Simulation summary

cubic diamond (C), S_C-B_C associate, lowest formation energy configuration for each q by r2SCAN -> lowest diagonal component of the elastic dipole tensor in its principal axes, for charge state +1 and a Fermi level at the valence band edge (positive if it swells the crystal) 24.1 eV, elastic dipole P_mid (intermediate eigenvalue, positive for outward expansion of the crystal), charge +1, EF = VBM 25.9 eV, highest principal component of the elastic dipole tensor, P_max (charge state +1, Fermi level at the valence band maximum, positive for expansion of the host) 25.9 eV
monoclinic ZrO₂ (P2₁/c), Mg_Zr-C_O associate, lowest formation energy configuration for each q by HSE06 (remark: not checked against measurements) -> lowest diagonal component of the elastic dipole tensor in its principal axes, for charge state +4 and a Fermi level at the valence band edge (positive if it swells the crystal) 7.9 eV, elastic dipole P_mid (intermediate eigenvalue, positive for outward expansion of the crystal), charge +4, EF = VBM 15.9 eV, highest principal component of the elastic dipole tensor, P_max (charge state +4, Fermi level at the valence band maximum, positive for expansion of the host) 26.6 eV
HfSiO4 (I41/amd), interstitial As, in the lowest form on its migration path by PBEsol (remark: a rival form or path lies close; not checked against measurements) -> lowest diagonal component of the elastic dipole tensor in its principal axes, for charge state +3 and a Fermi level at the valence band edge (positive if it swells the crystal) 13.4 eV, elastic dipole P_mid (intermediate eigenvalue, positive for outward expansion of the crystal), charge +3, EF = VBM 24.5 eV, highest principal component of the elastic dipole tensor, P_max (charge state +3, Fermi level at the valence band maximum, positive for expansion of the host) 30.5 eV
diamond cubic Si, Crᵢ-In_Si associate, lowest formation energy configuration for each q by DD-r2SCAN -> lowest principal value of the force dipole tensor at defect charge q = 0 (positive when it dilates the crystal) 10.5 eV, middle principal value of the elastic dipole tensor Pij at q = 0 (positive = expands the crystal) 10.5 eV, maximum eigenvalue of the elastic dipole tensor Pij for q = 0 (positive = expansive) 13.2 eV
HfZrO₄ (Pc), Hᵢ-Y_Zr associate, chemically ordered alloy, most stable configuration at every charge state by DD-r2SCAN (remark: not checked against measurements) -> lowest diagonal component of the elastic dipole tensor in its principal axes, for charge state -2 and a Fermi level at the valence band edge (positive if it swells the crystal) 4.7 eV, elastic dipole P_mid (intermediate eigenvalue, positive for outward expansion of the crystal), charge -2, EF = VBM 11.7 eV, highest principal component of the elastic dipole tensor, P_max (charge state -2, Fermi level at the valence band maximum, positive for expansion of the host) 23.4 eV
beta-Ga₂O₃ (C2/m), Hᵢ-Zn_Ga associate, lowest formation energy configuration for each q by DD-r2SCAN (remark: the supercell may bias an open shell's anisotropy; not checked against measurements) -> lowest diagonal component of the elastic dipole tensor in its principal axes, for charge state +1 and a Fermi level at the valence band edge (positive if it swells the crystal) 5.4 eV, elastic dipole P_mid (intermediate eigenvalue, positive for outward expansion of the crystal), charge +1, EF = VBM 8.3 eV, highest principal component of the elastic dipole tensor, P_max (charge state +1, Fermi level at the valence band maximum, positive for expansion of the host) 9.7 eV
α-quartz GeO2 (P3121), interstitial Cl, in the lowest form on its migration path by HSE06 (remark: a rival form or path lies close; not checked against measurements) -> lowest diagonal component of the elastic dipole tensor in its principal axes, for charge state -1 and a Fermi level at the valence band edge (positive if it swells the crystal) 5.2 eV, elastic dipole P_mid (intermediate eigenvalue, positive for outward expansion of the crystal), charge -1, EF = VBM 7.4 eV, highest principal component of the elastic dipole tensor, P_max (charge state -1, Fermi level at the valence band maximum, positive for expansion of the host) 9.8 eV
theta-Al₂O₃, Kᵢ defect, at the energy minimum of the migration path by PBEsol (remark: not checked against measurements) -> lowest diagonal component of the elastic dipole tensor in its principal axes, for charge state +1 and a Fermi level at the valence band edge (positive if it swells the crystal) 11.8 eV, elastic dipole P_mid (intermediate eigenvalue, positive for outward expansion of the crystal), charge +1, EF = VBM 19.1 eV, highest principal component of the elastic dipole tensor, P_max (charge state +1, Fermi level at the valence band maximum, positive for expansion of the host) 37.1 eV